BEEF-vdW predicts that MgPdGa (P-6m2) (remark: without LO-TO splitting) has an ω_max(Γ) of 223 cm^-1.
PET-OMat-S (machine-learned potential) predicts that PbZn₂BeTe₄ (P4̄2m) (remark: without LO-TO splitting) has an ω_max(Γ) of 363 cm^-1.